Computed values

PBE run on ScAg2Mg (space group No. 225), biaxially strained by -2.4% in the (110) plane finished: volume = 18.7 Å³ per atom
PBEsol run on Zn6S2Se3Te (space group P3m1) finished: volume = 22.2 Å³ per atom
LDA run on CdZnS2 (space group P3m1), P3m1 order with 38% unlike pairs finished: volume = 21.6 Å³ per atom
MACE-MPA-0 (machine-learned potential) run on PtNiGe2 (space group No. 26), biaxially strained by +2.4% in the (001) plane finished: volume = 15.7 Å³ per atom
r²SCAN run on ScInN2 (space group No. 65) finished: volume = 12.1 Å³ per atom
PBEsol run on WCrO4 (space group P-421m), +3% biaxial strain in the (110) plane finished: volume = 10.6 Å³ per atom
EAM (force field) run on FeCo2Ni (space group No. 99) finished: volume = 11.2 Å³ per atom
PBEsol run on NbMo (space group No. 221) finished: volume = 16.3 Å³ per atom